Calculated properties

otherwise clean GaAs(001)-c(4×4)α, reaction Cl* → Cl(g) (desorption of a radical) at a surface Ga atom, a neighbouring As bears nothing, the dimer is the middle one of its block, 1.28 nm² cell by r2SCAN+rVV10 → Ga-Cl bond length before breaking 2.17 Å